First-principles data

| Crystal | Case | Method | Remark | Result |
|---|---|---|---|---|
| fluorine-on-oxygen substitutional defect in amorphous indium-gallium-zinc oxide (In:Ga:Zn molar ratio of 1:4:1) | at an O site originally bonded to Ga at 1.80 Å, Ga at 1.81 Å, Ga at 2.03 Å, Fermi level at the conduction band minimum, against ½F2 and ½O2 | DD-PBE0 | a learned potential made the glass; not checked against measurements; one site in one model | E^f (q = +1) 0.03 eV |
| β-Si3N4(0001) with 6.0 NH2 and 6.0 NH per nm² | etch step (*N)2(*NH)Si(CH3) + H2O(g) → (*N)2Si(CH3)(OH)···*NH2 (H2O adding across the Si-N back bond (to *NH)), 1.50 nm² cell | r2SCAN+rVV10 | not checked against measurements | reactant adsorption energy (negative if bound) -0.56 eV; E(product) − E(separated reactants) 1.08 eV |
| gas-phase ion-pair formation e⁻ + SiH2=NH → SiH2⁺ + NH⁻ + e⁻ | parent molecule: silanimine | B2GP-PLYP-D3(BJ)//ωB97X-D3(BJ) | not checked against measurements | 0 K thermochemical threshold energy 13.33 eV |
| bare W(110) | reaction HfCl4 → HfCl3* + Cl* at a full inhibitor layer of ethanethiol (bound by EtSH → C2H5S* + ½ H2; 6.1 per nm²), 1.48 nm² cell | r2SCAN+rVV10 | an unconfirmed saddle; other bonds change too; the inhibitors move aside, over an unknown barrier | reacting Hf-Cl distance at the transition state 3.37 Å; reacting Cl-W distance at the transition state 3.43 Å |
| fully H-covered Si(110) (one terminal H per top Si) | Xe atom (no bond to the surface) of reacted XeF2 (split into Xe (with no bond to the surface) and 2 × F (on Si)), coverage 0.80 per nm² | HSE06 ΔSCF on r2SCAN+rVV10 geometries | not checked against measurements; other products may be lower | Xe 3d5/2 BE shift from Xe with 2 bonded F neighbors in XeF2 vapor -4.79 eV |
| (-111) facet of monoclinic HfO2 hydroxylated to 2.3 terminal and 2.3 bridging OH sites per nm² | gain peak (mostly the antisymmetric deformation of CH3 bonded to Si; the lower in wavenumber of 2 such) in the infrared difference spectrum (after less before, reacting groups only, field normal to the surface, 20 cm-1 line width) of the step O-H* + SiMe3Cl → O-SiMe3* + HCl, 1.3 nm² cell | r2SCAN+rVV10 | such values missed their lab check in r2SCAN+rVV10; the product may have lower forms | harmonic vibrational frequency 1449 cm-1 |
| isolated neutral Be–Re atom pair | lowest electronic state found, spin-unrestricted | scalar-relativistic r2SCAN | - | S² expectation value at an internuclear distance of 1.6 Å 3.95; S² expectation value at an internuclear distance of 1.8 Å 4.07; S² expectation value at an internuclear distance of 2 Å 8.81 |
| Si• with Ge, O and Si back bonds near the interface of HfO2/SiO2 on Si0.75Ge0.25(001) coherently strained to Si | 0.6 Å into the Si0.75Ge0.25 from interface 1, the upper (001) face of Si0.75Ge0.25 against SiO2, total charge 0, reaction: Si-H → bare Si + H on a nearby anion | HISS | one path at one site in one model; the same calculation in HSE06 missed its lab check | E_TS − E_IS 3.55 eV |